We ran r²SCAN+rVV10 on Sb_Ni^{0} (next to 8 Ni and 4 Sb) in Ni6InSb (space group P4/mmm) (32-atom cell) (remark: doubtful: the average over energy may be far from the value at the Fermi level itself, and can even change the other way) and found that its DOS near EF (about ±0.4 eV) is 0.624 states/eV per atom.
When Ca_Pt in WPt2 (space group Immm) (10% Ca) is calculated with MS-PBEl, the DOS near EF (about ±0.4 eV) is 0.623 states/eV per atom.
We ran DFT-r2SCAN on a neutral B vacancy in Zr2BTe (space group P63/mmc) (32-atom cell) and found that its DOS near EF (about ±0.4 eV) is 0.408 states/eV per atom.
When Co8NiPt2 (space group Cm) is calculated with r²SCAN+rVV10, the DOS near EF (about ±0.4 eV) is 0.841 states/eV per atom, the spin polarisation of the electronic states near the Fermi level is -69.82 % and the largest local spin magnetic moment μ_spin is 2.056 μB.